Compound & Space group & System & Theory & Remark & Result & expt. \\
\hline
Li$_4$TeO$_5$ & P$\bar{1}$ & - & HISS & - & computed widest gap near the Fermi level 6.072 eV; computed gap between filled and empty levels 6.072 eV & - \\
K2AsHF6 & P1 & neutral K vacancy (6-fold site), 30-atom cell & N12 & - & computed widest gap near the Fermi level 4.050 eV; computed gap between filled and empty levels 0.638 eV & - \\
Zn$_4$S$_2$SeTe & P3m1 & neutral zinc monovacancy ($\mathrm{V_{Zn}}$) (site 1 of 8), 48-atom cell & hybrid DFT (HSE06) & - & computed widest gap near the Fermi level 1.067 eV; computed gap between filled and empty levels 0.000 eV & - \\
W2SeTe3 & - & sheet & DFT (LDA) & - & computed widest gap near the Fermi level 1.101 eV; computed gap between filled and empty levels 1.101 eV & - \\
MgLiCsS$_2$ & C2/m & - & hybrid DFT (HSE06) & - & computed widest gap near the Fermi level 4.230 eV; computed gap between filled and empty levels 4.230 eV & - \\
Al$_3$Ga$_4$As$_7$ & P1 & - & DFT (LDA) & - & computed widest gap near the Fermi level 0.958 eV; computed gap between filled and empty levels 0.958 eV & - \\
geikielite (MgTiO3) & R-3 & Ba substituting for Mg, 1 in 14 & DFT-PBEsol & - & computed widest gap near the Fermi level 3.333 eV; computed gap between filled and empty levels 3.333 eV & undoped MgTiO3 (R-3): band gap 3.7 eV (298 K) \\
scheelite-type BaWO4 & I41/a & Ga substituting for W, 1 in 8 & HISS & - & computed widest gap near the Fermi level 3.280 eV; computed gap between filled and empty levels 0.820 eV; net spin moment of the cell 3 μB; largest spin moment on one atom 0.658 μB & - \\
two-layer pseudowollastonite (CaSiO$_3$) & - & scandium dopant on a calcium site ($\mathrm{Sc_{Ca}}$) (site 1 of 2), 1 in 6 & DD-r2SCANH & - & computed widest gap near the Fermi level 5.624 eV; computed gap between filled and empty levels 2.978 eV; net spin moment of the cell 1 μB; largest spin moment on one atom 0.642 μB & - \\
Sc7GaN8 & C2/m & neutral Sc vacancy (site 2 of 4), 32-atom cell & hybrid DFT (HSE06) & doubtful: the moment doesn't fit the electron count, so bands are partly filled on this k-mesh & computed widest gap near the Fermi level 1.212 eV; computed gap between filled and empty levels 0.000 eV; net spin moment of the cell 2 μB; largest spin moment on one atom 0.456 μB & - \\
Sn$_2$Hf$_2$Ge$_4$SO$_{15}$ & Cm & close pair & hybrid DFT (HSE06) & doubtful: the cells may differ in a second way, such as a distortion that only some of them made, so their differences needn't come from the stated change & computed widest gap near the Fermi level 2.399 eV; computed gap between filled and empty levels 2.399 eV & - \\
In6P2As3Sb & P-4m2 & neutral In vacancy (site 2 of 3), 24-atom cell & hybrid DFT (HSE06) & - & computed widest gap near the Fermi level 0.243 eV; computed gap between filled and empty levels 0.000 eV & - \\
rocksalt CaO & - & tellurium dopant on a calcium site ($\mathrm{Te_{Ca}}$), 1 in 16 & rVV10 & doubtful: the run may have ended in a false, metastable or unconverged electronic or spin state & computed widest gap near the Fermi level 1.520 eV; computed gap between filled and empty levels 0.291 eV & undoped CaO (rocksalt, Fm-3m): band gap 6.9 eV \\
B$_5$N$_3$P$_2$ & Imm2 & - & SCAN0 & - & computed widest gap near the Fermi level 1.807 eV; computed gap between filled and empty levels 1.807 eV & - \\
Bi$_2$Sb$_2$S$_3$Te$_3$ & - & two-dimensional structure & hybrid DFT (HSE06) & - & computed widest gap near the Fermi level 1.119 eV; computed gap between filled and empty levels 1.119 eV & - \\
Al$_2$GaYN$_4$ & Pm & lead dopant on a gallium site ($\mathrm{Pb_{Ga}}$), 1 in 4 & DFT (LDA) & - & computed widest gap near the Fermi level 0.914 eV; computed gap between filled and empty levels 0.000 eV & - \\
delafossite CuYO$_2$ & R$\bar{3}$m & - & DD-r2SCANH & - & computed widest gap near the Fermi level 4.758 eV; computed gap between filled and empty levels 4.758 eV & CuYO2 (phase not stated): optical gap 3.5 eV \\
CaSr$_5$ & Pmmn & titanium dopant on a calcium site ($\mathrm{Ti_{Ca}}$), 1 in 4 & r2SCAN0 & doubtful & computed widest gap near the Fermi level 0.805 eV; computed gap between filled and empty levels 0.805 eV; net spin moment of the cell 2 μB & - \\
WO$_3$ & P$\bar{4}$2$_1$m & - & TASK & - & computed widest gap near the Fermi level 2.049 eV; computed gap between filled and empty levels 2.049 eV & WO3 (phase not stated): band gap 2.7 eV (indirect, approximate) \\
SnTiS$_2$Se$_2$ & P$\bar{3}$m1 & neutral selenium monovacancy ($\mathrm{V_{Se}}$), 54-atom cell & HSE06+D3(BJ) & - & computed widest gap near the Fermi level 0.609 eV; computed gap between filled and empty levels 0.026 eV; net spin moment of the cell 0.000 μB; largest spin moment on one atom 0.005 μB & - \\
Zn$_2$HgCd$_2$S$_5$ & Cm & - & hybrid DFT (HSE06) & - & computed widest gap near the Fermi level 1.965 eV; computed gap between filled and empty levels 1.965 eV & - \\
cubic double perovskite BiLuBa$_2$O$_6$ & - & neutral barium monovacancy ($\mathrm{V_{Ba}}$), 30-atom cell & DFT-PBEsol & doubtful & computed widest gap near the Fermi level 1.851 eV & - \\
spinel Mg$_2$GeO$_4$ & - & tin dopant on a germanium site ($\mathrm{Sn_{Ge}}$), 1 in 8 & r2SCAN+D3(BJ)-ATM & - & computed widest gap near the Fermi level 3.908 eV; computed gap between filled and empty levels 3.908 eV & Mg2GeO4 (spinel, Fd-3m): optical gap 5.1 eV (film, spectroscopic ellipsometry) \\
MgSiO$_3$ post-perovskite & Cmcm & bromine dopant on an oxygen site ($\mathrm{Br_{O}}$) (site 2 of 2), 1 in 36 & hybrid DFT (HSE06) & - & computed widest gap near the Fermi level 5.881 eV; computed gap between filled and empty levels 0.000 eV & undoped MgSiO3 (enstatite, Pbca): band gap 8.8 eV (300 K, normal-incidence specular reflectance) \\